{"compound": "PdAu", "space_group": "C2/m", "system": "neutral Au-on-Pd antisite, 36-atom cell", "method": "HSE06", "remark": "doubtful: the average over energy may be far from the value at the Fermi level itself, and can even change the other way", "DOS near EF (about ±0.4 eV) [states/eV per atom]": 0.408}
{"compound": "Sc4Co2Cu", "space_group": "No. 166", "system": "(0001) facet, 14.1 Å film", "method": "r2SCAN", "E_vac − EF [eV]": 2.80}
{"compound": "TiNbMo", "space_group": "P3m1", "system": "Ta substituting for Mo, 1 in 9", "method": "PBEsol", "DOS near EF (about ±0.4 eV) [states/eV per atom]": 1.173}
{"compound": "AgBiW2O8", "space_group": "I-4", "system": "neutral H interstitial, 24-atom cell, from the pure elements", "method": "r2SCAN", "formation energy E_f [eV]": 1.25}
{"compound": "Fe8Ga", "space_group": "No. 139", "system": "(110) facet, 17.9 Å film", "method": "r2SCAN", "computed band-gap energy [eV]": 0.00}
{"compound": "Ca6Zn5Sn", "space_group": "Immm", "method": "LDA", "DOS near EF (about ±0.4 eV) [states/eV per atom]": 0.554}
{"compound": "RuNi2Ga3", "space_group": "No. 123", "method": "MACE-MPA-0 (machine-learned potential)", "bulk modulus [GPa]": 165}
{"compound": "MoWPd2Pt2", "space_group": "No. 25", "method": "r2SCAN", "average distance between Pd and its 12 nearest neighbours [angstrom]": 2.773}
{"compound": "Fe8Co", "space_group": "No. 139", "system": "neutral missing Fe atom (v(Fe)) (next to 2 Co and 6 Fe), 27-atom cell, Fe-rich", "method": "MACE-MPA-0 (machine-learned potential)", "formation energy E_f [eV]": 2.12}
{"compound": "Ca3Pd2In3Ge", "space_group": "No. 157", "system": "neutral Ca self-interstitial (Ca(i)), 27-atom cell, from the pure elements", "method": "vdW-DF2", "remark": "doubtful: it includes the strain energy of another functional's geometry", "formation energy E_f [eV]": 4.00}
{"compound": "Rh5Pt3", "space_group": "P4/mmm", "system": "(110) surface, 3.8 Å film", "method": "PBEsol", "DOS near EF (about ±0.2 eV) [states/eV per atom]": 1.919}
{"compound": "Ba3Sc4O9", "space_group": "No. 166", "system": "substitutional Rb impurity at the Ba site (Rb(Ba)) (9-fold site), 8.33% Rb", "method": "HSE06", "remark": "doubtful: the moment doesn't fit the electron count, so bands are partly filled on this k-mesh", "computed largest energy gap near the Fermi level [eV]": 4.936, "computed occupied-unoccupied gap [eV]": 0.000, "total magnetic moment per cell [μ_B]": 0.750, "largest atomic spin magnetic moment [μ_B]": 0.073}
{"compound": "Pt3Cu", "space_group": "No. 65", "method": "r2SCAN+D3(BJ)-ATM", "DOS near EF (about ±0.4 eV) [states/eV per atom]": 0.879}
{"compound": "Sc4Ir7Ge6", "space_group": "Im-3m", "system": "W substituting for Sc, 1 in 8", "method": "HISS", "DOS near EF (about ±0.4 eV) [states/eV per atom]": 0.296}
{"compound": "Fe6In2Sn3Pb", "space_group": "Imm2", "method": "r2SCAN", "remark": "not the ground state", "volume [Å^3/atom]": 18.6}
{"compound": "tungsten diphosphide", "space_group": "No. 36", "system": "substitutional Au impurity at the W site (Au(W)), 25% Au", "method": "HSE06", "DOS near EF (about ±0.4 eV) [states/eV per atom]": 0.232}